We ran AM05 on Co2AgAl3 [P4/mmm, tetragonal] and found that its mean density of states in a window of roughly ±0.4 eV centred on E_F is 0.478 states/eV per atom. We ran PBEsol on neutral V(In) in In2Ga2PSb3 [R-3m, rhombohedral] (32-atom cell) and found that its mean density of states in a window of roughly ±0.4 eV centred on E_F is 0.470 states/eV per atom. When Pt(Co) in TiCoNiZn [F-43m, cubic] (1 in 8) is calculated with WC, the mean density of states in a window of roughly ±0.4 eV centred on E_F is 0.771 states/eV per atom. When neutral V(Ta) (site 1 of 3) in Ta7Nb9 [Pm-3m, cubic] (32-atom cell) is calculated with r2SCAN, the mean density of states in a window of roughly ±0.4 eV centred on E_F is 1.156 states/eV per atom. We ran rev-vdW-DF2 on Ce4Rh12Si [Im-3m, cubic] and found that its mean density of states in a window of roughly ±0.4 eV centred on E_F is 1.276 states/eV per atom. When Ir(Pt) in fct CoPt (6.25% Ir) is calculated with HSE06, the mean density of states in a window of roughly ±0.4 eV centred on E_F is 0.305 states/eV per atom, the electron spin polarization in an energy window around E_F is -33.72 %, the net spin magnetic moment per cell is 43.66 μB and the highest spin moment of any atom is 2.547 μB. We ran HSE06 on Zr(Ti) in TiRhAs [Pnma, orthorhombic] (25% Zr) (remark: doubtful: the average over energy may be far from the value at the Fermi level itself, and can even change the other way) and found that its mean density of states in a window of roughly ±0.4 eV centred on E_F is 0.216 states/eV per atom. When La3NiCu3 [C2/m, monoclinic] is calculated with HSE06, the mean density of states in a window of roughly ±0.4 eV centred on E_F is 0.573 states/eV per atom. We ran OFR2 on Pt(Co) (site 5 of 8) in Co8NiAg [P3m1, trigonal] (12.5% Pt) and found that its mean density of states in a window of roughly ±0.4 eV centred on E_F is 0.882 states/eV per atom, its electron spin polarization in an energy window around E_F is -64.27 %, its net spin magnetic moment per cell is 13.26 μB and its highest spin moment of any atom is 1.889 μB. When neutral v(Ru) in V3RuRh4 [Amm2, orthorhombic] (32-atom cell) is calculated with r2SCAN, the mean density of states in a window of roughly ±0.4 eV centred on E_F is 0.857 states/eV per atom, the electron spin polarization in an energy window around E_F is 10.11 %, the net spin magnetic moment per cell is 9.617 μB and the highest spin moment of any atom is 1.159 μB. When NiCu3 [C2/m, monoclinic] is calculated with LDA (remark: doubtful: the average over energy may be far from the value at the Fermi level itself, and can even change the other way), the mean density of states in a window of roughly ±0.4 eV centred on E_F is 0.500 states/eV per atom. When Ti12PtIn3 [P4/mmm, tetragonal] is calculated with r2SCAN, the mean density of states in a window of roughly ±0.4 eV centred on E_F is 1.282 states/eV per atom. We ran HISS on neutral La(Ga) (9-fold site) in LaPt6Ga4 [P-6m2, hexagonal] (33-atom cell) and found that its mean density of states in a window of roughly ±0.4 eV centred on E_F is 0.283 states/eV per atom. When a neutral Se interstitial in PtNi5Se8 [I-4m2] (28-atom cell) is calculated with SG4, the mean density of states in a window of roughly ±0.4 eV centred on E_F is 0.644 states/eV per atom. We ran r2SCAN on Bi(Cu) in güggenite (MgCu2O3) (6.25% Bi) and found that its mean density of states in a window of roughly ±0.4 eV centred on E_F is 0.393 states/eV per atom. When a neutral Au-on-Al antisite (5-fold site) in BaAuAl6 [P4/mmm] (32-atom cell) is calculated with PBEsol, the mean density of states in a window of roughly ±0.4 eV centred on E_F is 0.271 states/eV per atom.